Simulation summary

At the DFT (r2SCAN) level, Rb5AlO4 in P21/c (temperature: 100) shows a κL along c at 100 K (r2SCAN-BTE) of 1.11 W m⁻¹ K⁻¹.